Calculated properties

With r2SCAN+rVV10, we obtain for amorphous 37Ta$_{2}$O$_{5}$-34.2PbO-28.8ZrO$_{2}$ (mol%) (remark: a learned potential made the glass) a ⟨Z*⟩ of O of -2.52 e, a ⟨Z*⟩ of Pb of 3.22 e, a ⟨Z*⟩ of Ta of 5.81 e and a ⟨Z*⟩ of Zr of 5.43 e.